Simulation summary

According to r²SCAN with HSE06 band edges, a Cr_W center in orthorhombic Bi2WO6 (Pca21, No. 29) has a no-phonon line energy for hole trapping by the defect in charge state -1 of 1.90 eV, a lattice relaxation energy for hole capture by the -1 charge state of 0.96 eV, a ⟨ħω⟩ (h⁺ capture, initial q = -1) of 65 meV, a Huang–Rhys factor S (lower bound, hole capture, q = -1) of 14.7, a classical barrier ΔE_b for non-radiative hole capture in the -1 charge state of 0.23 eV and an emission peak energy for radiative hole capture in charge state -1 of 0.93 eV. At the r²SCAN+rVV10 with HSE06 band edges level, Al on Sn's site in Li2SnSe3 (Cc) (in the growth that favours it most) shows a formation energy ΔE_f with the Fermi level at the center of the bandgap of 0.58 eV. At the r2SCAN level, a T2-phase Ta5GeB2(001) slab (terminated by half a layer of Ge over 2 Ta) shows an electron work function of 4.57 eV. According to r²SCAN+rVV10, a monoclinic C2H10CdCl4N2(001) slab (P21/c, No. 14) (terminated by HCl over H) has a computed energy gap at the surface of 3.98 eV. At the r²SCAN+rVV10 with HSE06 band edges level, B on Si's site in SiSe2 (I4/mcm) shows an unpaired-electron count n_unp at a net charge of 0 of 1 and an unpaired-electron count n_unp at a net charge of -1 of 0.00. At the r2SCAN level, Sr3Cr2O8 (R-3m) shows a local magnetic moment on Cr of 0.75 μB. According to r²SCAN+rVV10, a tetragonal AgCd2GaSe4(110) slab (I-42m, No. 121) (terminated by AgGaSe2 over Se, from the bulk band edges) has an electron affinity χ of 4.92 eV. At the r²SCAN+rVV10 level, the (111) surface of Na2SO4·8H2O (P-1) (ending in half a plane of O2H2 over NaH2) shows a surface energy γ of 0.36 J/m^2.